First-principles data

Within LAK on r2SCAN geometries, β-Ga2O3 (C2/m) with Tl on 4.17% of the Ga sites (1.6×10²¹ cm⁻³) (periodic array of neutral dopants, site beside 6 O, at the undoped r2SCAN lattice, site symmetry m, no spin-orbit coupling) (remark: not checked against measurements) is found to have an energy shift upon doping of the lowest component of the split valence band maximum of -0.169 eV, a spectral weight carried by the lowest component of the split valence band maximum of 13 %, a doping shift ΔEv of the second-lowest-energy component of the split VB edge of 0.020 eV and a spectral weight carried by the second-lowest component of the split valence band maximum of 75 %.

Within HSE06 on r2SCAN geometries, silicon on the gallium site at the (101̄0) inversion domain boundary (IDB*) in GaN (gallium nitride) in #186 (defect charge of +1) (remark: not checked against measurements) is found to have a ΔE_seg (site adjacent to the fault plane, nearest position, negative = segregation favored) of -0.026 eV and a minimum segregation energy among sites near the fault, negative if attractive of -0.180 eV.